PBEsol gives HfBaSb2O8 in P-3m1 an electron effective mass of 0.42 m0. r2SCAN+D3(BJ)+SOC gives Al4Ga3InSr2Ba2 in I4mm an electronic DOS in a window of about ±0.4 eV centered on the Fermi energy of 0.291 states/eV per atom.